{"compound": "isolated slab with 6 metal-atom layers built from bulk ferroelectric Pca21 Hf₀.₅Zr₀.₅O₂ in the (001) orientation", "system": "polar axis c, Hf and Zr in alternate planes, 1×2 cell, with 2 × (OH⁻ added on the positive face and H⁺ added on the negative face), doped with 1 Ce for Hf per 53 Å² cell, dopants in the middle layers", "method": "one-shot HSE06 on r2SCAN+rVV10 orbitals and geometries", "remark": "not checked against measurements", "solution energy (taking up fluorite CeO2 and giving off monoclinic HfO2) [eV per Ce]": 0.427}
{"compound": "vacuum-separated ZrO₂ (001) slab containing 6 cation layers and constructed from the monoclinic structure (space group P21/c)", "system": "2×1 lateral cell (54 Å²), no adsorbates, 1 substitutional Ce at Zr sites, dopants in cation layer 1 from the surface", "method": "r2SCAN on r2SCAN+rVV10 geometries", "remark": "not checked against measurements", "solution energy (taking up fluorite CeO2 and giving off monoclinic ZrO2) [eV per Ce]": -0.311, "change on doping in the vacuum-level step (face near the dopants minus far face) [eV]": -0.53}